| crystal | space group | system | functional | remark | result |
|---|---|---|---|---|---|
| zinc-blende BeS | F-43m | +2% biaxial strain in the (110) plane | DFT (PBEsol) | - | lowest zone-center optical phonon frequency (negative if imaginary) 540.8 cm⁻¹ |
| VCr2 | #139 | - | MACE-MPA-0 (machine-learned potential) | - | lowest zone-center optical phonon frequency (negative if imaginary) 234.9 cm⁻¹ |
| ZrSnPtS6 | P3m1 | - | rVV10 | - | lowest zone-center optical phonon frequency (negative if imaginary) 25.91 cm⁻¹ |
| HfZrMoTe6 | #156 | - | r2SCAN+rVV10 | - | lowest zone-center optical phonon frequency (negative if imaginary) 20.87 cm⁻¹ |
| SrCaCd2 | #38 | - | DFT (PBEsol) | - | lowest zone-center optical phonon frequency (negative if imaginary) 68.10 cm⁻¹; dimensionless electron–phonon coupling λ_el-ph 0.457; mean free path of electrons at room temperature 4.942 nm |
| Y3Sc2InN6 | #12 | - | PET-MAD-S 1.6 (machine-learned potential) | - | lowest zone-center optical phonon frequency (negative if imaginary) 107.5 cm⁻¹ |
| chalcopyrite zinc germanium arsenide | #122 | -1% axial strain in the [100] direction | hybrid DFT (HSE06) | - | lowest zone-center optical phonon frequency (negative if imaginary) 73.73 cm⁻¹ |
| Mo2Cr3Fe | #166 | -3% axial strain in the [11-20] direction | DFT (PBEsol) | - | lowest zone-center optical phonon frequency (negative if imaginary) 139.3 cm⁻¹ |
| Rb2TlGaSe6 | #8 | constrained to the K2TlGaSe6 lattice | DFT (r2SCAN) | - | lowest zone-center optical phonon frequency (negative if imaginary) 12.95 cm⁻¹ |
| HfVTi2N4 | I4/mmm | - | PET-OMAD-S (machine-learned potential) | not the ground state | lowest zone-center optical phonon frequency (negative if imaginary) -95.34 cm⁻¹ |
| Mg3Cd3SeTe5 | #156 | - | PET-MAD-S 1.6 (machine-learned potential) | - | lowest zone-center optical phonon frequency (negative if imaginary) 16.40 cm⁻¹; direction-averaged lattice contribution to the thermal conductivity at room temperature 4.209 W m⁻¹ K⁻¹; 300 K lattice thermal conductivity (LTC) transverse to the c axis 4.662 W m⁻¹ K⁻¹; c-axis lattice thermal conductivity at room temperature 3.305 W m⁻¹ K⁻¹; average lattice thermal conductivity of the isotopically pure crystal at room temperature 4.314 W m⁻¹ K⁻¹ |
| AgCuMgSnTe4 | #82 | +2% axial strain in the [001] direction | DFT (r2SCAN) | - | lowest zone-center optical phonon frequency (negative if imaginary) 38.63 cm⁻¹ |
| Sr2HfS4 | #139 | - | DFT (PBEsol) | - | lowest zone-center optical phonon frequency (negative if imaginary) -62.74 cm⁻¹ |
| TiNbMoZn | #99 | - | DFT (LDA) | - | lowest zone-center optical phonon frequency (negative if imaginary) 152.5 cm⁻¹ |
| LaAgGa2 | R-3m | - | HSE12s | - | lowest zone-center optical phonon frequency (negative if imaginary) 83.15 cm⁻¹ |
| Na2ThAs2 | #164 | ε_biax = +2.4% in the (11-20) plane | vdW-DF-cx | - | lowest zone-center optical phonon frequency (negative if imaginary) 97.46 cm⁻¹ |